Computed values

Calculations on the protonolysis reaction GeCl4(g) + N2H4(g) → GeCl3NHNH2(g) + HCl(g) with transition-state theory with Eckart tunneling on CCSD(T)//ωB97X-D3(BJ) (remark: the same calculation in ωB97M-V missed its lab check on rates; its basis overbinds saddles with such heavy atoms, so the barrier is probably too low) yield a log10 of the high-pressure-limit rate constant (cm³ molecule⁻¹ s⁻¹) at 100 °C of -21.4, a log10 of the high-pressure-limit rate constant (cm³ molecule⁻¹ s⁻¹) at 200 °C of -19.9, a log10 of the high-pressure-limit rate constant (cm³ molecule⁻¹ s⁻¹) at 300 °C of -18.9 and a log10 of the high-pressure-limit rate constant (cm³ molecule⁻¹ s⁻¹) at 400 °C of -18.1. Calculations on Mg on Ga's site in wurtzite GaN (P63mc) (charge 0, spin 1/2, about C1 symmetry, nucleus: Mg with 4 N at 2.03 to 2.05 Å, part of the defect, 2.05 Å from the atom with the most spin) with r2SCAN on HSE06 geometries (remark: may not be the lowest state of this charge; the cell is far too small for this state; the isotropic part lacks core polarization) yield an isotropic hyperfine constant a(²⁵Mg) of 1.30 MHz and an anisotropic ²⁵Mg hyperfine coupling constant b (A∥ = a + 2b) of -0.15 MHz. Calculations on the step along [1-10] on the (110) surface of RuAl (Pm-3m) (unreconstructed, one layer high, from the vicinal (2 2 -1) surface with terraces 6.0 Å wide, second lowest-energy edge termination in PBEsol at midway chemical potentials, whose least coordinated atom is Ru with 7 neighbours, with 0.5 fewer Al atoms per period than the crystal and its terraces would have) with PBEsol yield a drop in ledge energy per repeat length on geometry optimization of 284 meV, an excess broken bonds over the flat terrace per repeat unit of the step edge (bond length ≤ 3.09 Å) of 4, a periodicity L along the step direction of 4.21 Å and a height of the surface step of 2.11 Å. Calculations on La-doped wurtzite Al0.75Sc0.25N with La on 8.33% of cation sites ((0001) epitaxial film, -1% biaxial strain, alloy modeled by one Al32Sc12La4N48 SQS, polarization reversal of 48 formula units along the lowest path found without constraints) with HSE06 on r2SCAN+rVV10 geometries (remark: not checked against measurements) yield an energy barrier to polarisation reversal, ΔEb of 57.4 meV per formula unit. Calculations on the gas-phase dissociation TaCpCl4⁺ → TaCpCl3⁺ + Cl with ωB97M-V//ωB97X-D3(BJ) (remark: not checked against measurements) yield a fragmentation energy at 0 K of 0.45 eV. Calculations on an O atom (in C8H21HfO4; bonded to C and Hf; one of 3 alike) of reacted Hf(OEt)4 (turned into C8H21HfO4 (with H from the slab, on O)) on silanol-terminated SiO2 (α-cristobalite, (101) face) with 4.9 single ≡Si–OH sites per nm² (0.61 nm⁻² coverage) with HSE06 ΔSCF on r2SCAN+rVV10 geometries (remark: its lab check passed, but had no case like this; other products may be lower) yield an EB(O 1s) (adsorbate-free surface E_vac = 0, calibrated to one experimental line) of 536.14 eV and a XPS chemical shift of O 1s from the substrate component of -1.81 eV. Calculations on the reaction SiH4(g) → SiH3* + H* (dissociative adsorption; SiH3 goes to the Ge atom and H to the Ga atom) at the two atoms of one dimer (bare Ge and bare Ga) on clean Ge(001)-2×1 (2.56 nm² cell) with HSE06-D3(BJ)//r2SCAN+rVV10 (remark: not checked against measurements) yield an adsorption energy of the reactant before it reacts (negative values mean binding) of -0.43 eV and a reaction energy from separated reactants to product of -1.06 eV. With scalar-relativistic MP2, we obtain for an isolated pair of neutral Ti and Cu atoms (lowest electronic state found, spin-unrestricted) (remark: less sure, as one determinant describes the pair poorly; unlike r2SCAN's) a twice the total spin projection (2S_z) at 1.2 Å of 1. Calculations on CNCO/Co(0001) with r2SCAN+rVV10//rev-vdW-DF2 (remark: the same calculation in rev-vdW-DF2 missed its lab check) yield a formation energy relative to CH4(g), NH3(g), H2O(g) and H2(g) of 4.87 eV. With HSE06, we obtain for wurtzite AlN with B on 2.08% of the cation sites (stress-free, one quasi-random Al47BN48 cell) (remark: the same calculation in r2SCAN+rVV10 missed its lab check) a kt2 (electromechanical coupling) of 6.8 %. With ωB97X-D3(BJ), we obtain for gaseous Sc(OH)3⁻ (doublet, anion of: trihydroxoscandium) a scandium–oxygen distance (centre to ligand) of 1.947 Å, a smallest oxygen–scandium–oxygen angle of 113 degrees and a widest angle at scandium between two Sc–O bonds of 114 degrees. With TASK, we obtain for an O vacancy with added Cl near the interface of amorphous SiO2 on amorphous InGaZnO4 (1.2 Å into the amorphous InGaZnO4 from interface 2) (remark: one site in one model; one charge is only metastable; the glass itself may hold the carrier; the same calculation in HSE06 missed its lab check) a (+1/0) charge transition level above the a-InGaZnO4 VBM of 2.58 eV, a (+1/-1) charge transition level above the a-InGaZnO4 VBM of 2.72 eV and a (0/-1) charge transition level above the a-InGaZnO4 VBM of 2.87 eV. With CCSD(T)//ωB97X-D3(BJ), we obtain for gaseous VOF3 (name: trifluorooxovanadium) (remark: not checked against measurements; a large triples correction) an E(neutral) − E(anion) with both at the neutral equilibrium geometry of 1.67 eV, an electron affinity (adiabatic) of 2.62 eV and a VDE (anion) of 3.25 eV. Calculations on TiCpNCl2 adsorbed on N/Ti-terminated TiN(100) with optB88-vdW//rev-vdW-DF2 (remark: the same calculation in rev-vdW-DF2 missed its lab check) yield a formation energy (reference states: Ti(s), CH4(g), HCl(g), NH3(g), H2(g)) of -0.18 eV. Calculations on F-43m 3C-SiC with 0.926% As occupancy of the C site (4.5×10²⁰ cm⁻³) (periodically repeated neutral dopants, lattice constants fixed at the undoped r2SCAN values, no SOC) with LAK on r2SCAN geometries (remark: not checked against measurements) yield a scattering potential of the dopant for conduction electrons (product of cell volume and r.m.s. matrix element, wave vector change 1.44 Å⁻¹, 0.00 eV from the band edge) of 120 eV Å³. Calculations on the surface reaction CH3NH_ads → CH3N_ads + H_ads on single-crystal Ru(10-15) with optB88-vdW//rev-vdW-DF2 (remark: the same calculation in rev-vdW-DF2 missed its lab check) yield a forward activation barrier from the adsorbed reactant of 1.05 eV. Calculations on a Zn atom (bonded to 4 O; 1.61 Å from the defect) at an O vacancy (charge +2; the missing O was bonded to 2 Ga and 2 Zn; nearest metals Zn at 1.6 Å, Zn at 2.1 Å, Ga at 2.4 Å, Ga at 2.9 Å and Zn at 3.1 Å) in a-GaZnO (Ga:Zn = 1:2) with r2SCAN (remark: not checked against measurements; a learned potential made the glass; includes a lasting rearrangement of the glass; without the cell's charged background, about 0.2 eV higher per unit of positive charge; with the core hole its sign may differ) yield an initial-state chemical shift of the Zn 1s binding energy from its mean in the defect-free film of 0.55 eV and a Zn 1s binding energy shift without final-state effects, relative to the same atom in the absence of the defect of 0.32 eV. With HSE06, we obtain for Pt_i in silicon (Si) (charge +1, spin 1/2, about C2h symmetry, nucleus: Pt with 6 Si at 2.38 to 2.43 Å, part of the defect, 2.38 Å from the atom with the most spin) (remark: probably depends on the cell's size) a spin-up minus spin-down electron count in the atom's Voronoi cell of 0.078 electrons, a site-projected net spin of s character (PAW sphere) of -0.001 electrons, a l = 1 component of the spin population in the atom's PAW sphere of -0.001 electrons and a d-orbital spin population in the atom's PAW sphere of 0.087 electrons. With r2SCAN+rVV10, we obtain for OH_S substitutional complex in monolayer 1T-ZrS2 without substrate (remark: depends on the cell's size; a lower bound, as the guest's own compounds aren't counted; not checked against measurements) a neutral formation energy, Zr-rich, with O from O2 gas and H from H2 gas of -4.46 eV and a neutral formation energy, S-rich, with O from O2 gas and H from H2 gas of -1.86 eV. Calculations on a Ga atom (bonded to 4 O at 1.81 to 1.89 Å) (the 2nd highest in coupling of 3 such) in low-density non-crystalline InGaZnO4 (mass density 5.24 g/cm³) (undefected host, quenched structure no. 1) with HSE06 on r2SCAN geometries (remark: such values missed their lab check; a learned potential made the glass) yield a ⁷¹Ga quadrupolar coupling constant C_Q of 14.5 MHz. Calculations on a Si atom (in C3H9Si; bonded to 3 C, and to O of the surface) of reacted SiMe3Cl (split into C3H9Si (on O) and Cl (on Hf)) on (001)-oriented monoclinic HfO2 after surface hydroxylation (7.6 × 10¹⁴ OH/cm² in bridging sites) (0.95 nm⁻² coverage) with HSE06 ΔSCF on r2SCAN+rVV10 geometries (remark: not checked against measurements; other products may be lower) yield a ΔBE(Si 2p3/2) vs. Si bonded to 3 C and 1 Cl in Me3SiCl(g) of -1.01 eV. Calculations on Ni_i in β-gallium oxide (C2/m) with HSE06 (remark: a lower state may be missing; less sure for a partly filled d or f shell; the host's gap may be too narrow; this method missed its lab check) yield a trap level Et − Ev (2+/+) of 2.62 eV, a trap depth Ec − Et (2+/+) of 1.60 eV, a trap level Et − Ev (+/0) of 3.95 eV and a trap depth Ec − Et (+/0) of 0.28 eV. Calculations on the 180° domain wall on (10-10) in wurtzite Al0.500Ga0.500N (the zigzag inversion boundary IDB*, one random arrangement of 216 sites) with PBEsol on r2SCAN+rVV10 geometries (remark: not checked against measurements) yield a domain-wall energy of 291 mJ/m² and an average Peierls-type barrier for one-step motion of a flat domain wall of 515 mJ/m². With rev-vdW-DF2//r2SCAN+rVV10, we obtain for HfCl4 adsorbed on a full inhibitor layer of benzaldehyde (bound by benzaldehyde → C7H5O* + ½ H2; 2.0 per nm²), less one molecule per cell, on bare W(110) (1.48 nm² cell) (remark: not checked against measurements) an E_ads of the molecule (negative = bound) of -2.63 eV.